Computed values

* theta-dinickel silicide in P6$_3$/mmc: SevenNet-0 (machine-learned potential) ΔH$_f$ -0.51 eV/atom [experiment: Ni2Si (anti-PbCl2 type, low-temperature form, Pnma): formation enthalpy -132 kJ/mol (298 K)]
* tetragonal F2I4Na3Sc in No. 139: WC (remark: doubtful: it includes the strain energy of another functional's geometry) ΔH$_f$ -1.93 eV/atom
* Zr$_3$PbC$_2$Ge$_2$ in Cmm2: SevenNet-0 (machine-learned potential) (remark: doubtful: it relaxed to a cell whose proportions differ from the given one's by over 8%) ΔH$_f$ 0.10 eV/atom
* WSTe in P3m1: PBE (remark: doubtful: it includes the strain energy of another functional's geometry) ΔH$_f$ -0.33 eV/atom
* Ti$_2$NiCoO$_6$ in R3: PBE+U ΔH$_f$ -2.62 eV/atom
* PdIrGe$_2$ in Pmc2$_1$: optB88-vdW ΔH$_f$ -0.38 eV/atom
* aluminum nitride in P$\bar{6}$m2: PET-OMat-S (machine-learned potential) ΔH$_f$ -0.69 eV/atom [experiment: AlN (hexagonal, P63mc): formation enthalpy -318 kJ/mol (298 K)]
* ZrHfCl$_8$ in P2: LDA (remark: doubtful: it includes the strain energy of another functional's geometry) ΔH$_f$ -2.00 eV/atom
* Pb3Zn3S5Se in P3m1: LDA (remark: doubtful: it includes the strain energy of another functional's geometry) ΔH$_f$ -0.55 eV/atom
* ZnHgCd$_2$S$_4$ in P3m1, P3m1-type order, 10% pairs of dissimilar atoms: PBEsol ΔH$_f$ -0.53 eV/atom
* ZnLi$_6$Cl$_8$ in Fm$\bar{3}$m: LDA (remark: doubtful: it includes the strain energy of another functional's geometry) ΔH$_f$ -1.86 eV/atom
* NbSi7C4Ge4 in P3m1: LAK (remark: doubtful: it includes the strain energy of another functional's geometry) ΔH$_f$ 0.31 eV/atom
* InBSi in P6$_3$/mmc: PBE ΔH$_f$ 0.32 eV/atom
* ReMo$_3$Se$_8$ in Pmm2: rVV10 ΔH$_f$ -0.46 eV/atom
* Ga5SbAs4 in R3m: PBE ΔH$_f$ -0.29 eV/atom
* trigonal AlGaIn4N6 in No. 156: PET-OMat-S (machine-learned potential) ΔH$_f$ -0.22 eV/atom